Calculated properties

RPBE//rev-vdW-DF2 predicts that the reaction Ir(CH2CHCHCH2)(Cp)* + O* → Ir(cyclo[CCHCHCHCH])(CH2CHCHCH2)* + OH* on Ir(211) precovered with 7.7 O per nm² (supercell area of 1.82 nm²) has a transition-state energy relative to the separately adsorbed reactants of 1.10 eV.